Simulation summary

| compound | case | method | remark | result |
|---|---|---|---|---|
| isolated neutral O–Ca atom pair | lowest-energy state found, separate α and β spatial orbitals | scalar-relativistic Hartree-Fock | unlike r2SCAN's | net number of unpaired spins at a separation of 0.4 Å 2; net number of unpaired spins at a separation of 0.45 Å 2 |
| amorphous-phase In2O3 | O atom (bonded to 4 In; to 3 In without the defect; 2.83 Å from the defect) at an O vacancy holding one H (charge -1; as H on metal; the missing O was bonded to 3 In; nearest metals In at 2.1 Å, In at 2.4 Å, In at 2.5 Å, In at 3.2 Å and In at 3.6 Å) | HSE06 on r²SCAN geometries | such values missed their lab check; a learned potential made the glass; it may ionize in a larger cell; metals trap two of the electrons, and in HSE06 such forms are almost never as stable as charge +1; includes a lasting rearrangement of the glass | ¹⁷O quadrupole coupling C_Q (eQV_zz/h) 3.50 MHz |
| gaseous Ta(CF3)Cl4 | name: tetrachloro(trifluoromethyl)tantalum | r²SCAN-D4//ωB97X-D3(BJ) | not checked against measurements | ionization energy without geometry relaxation 10.46 eV; adiabatic ionization energy 8.87 eV; vertical electron affinity 2.07 eV; adiabatic electron affinity (AEA) 2.51 eV; anion vertical electron detachment energy (VEDE) 2.96 eV |
| normal Hf-O bond near the interface of a-HfO2 on a-Al2O3 | 1.3 Å into the amorphous HfO2 from interface 1, total charge 0, reaction: Hf-O + H2 → Hf-H + H-O | r2SCAN | one path at one site in one model; the bonds that change differ from those named; not checked against measurements | E_a,fwd 0.13 eV; backward barrier 0.76 eV; reaction energy -0.63 eV |